Computed values

formula  symmetry  case  functional  result
Ru8PbB9  R3m  far pair  r2SCAN meta-GGA  electronic density of states near the Fermi level (within about 0.4 eV) 0.293 states/eV per atom
Cr2ZnBaO8  R-3  neutral Zn monovacancy (V_Zn), 48-atom cell, from the pure elements  r2SCAN+rVV10  formation energy E_f 7.7 eV
Hf3C2(11-20) slab  R-3m  6.5 Å film  r2SCAN meta-GGA  surface energy γ 3.0 J/m2
Ba2PI  R-3m  -  MACE-MPA-0 (machine-learned potential)  V/N 41 Å^3/atom